Calculated properties

Within r2SCAN+rVV10, the band of the bend of OH bonded to Si (mixed with the Si-O stretch of OH bonded to Si; motion of the slab's own bonds; one mode per cell) at the reacting site before the step O-H* + Si(nPr)Cl3 → O-SiCl3* + C3H8 on low-cristobalite SiO2(101) (single-silanol coverage: 4.9 nm⁻²) (1.6 nm² cell) (remark: such values missed their lab check in r2SCAN+rVV10) is found to have a harmonic wavenumber of 983 cm-1.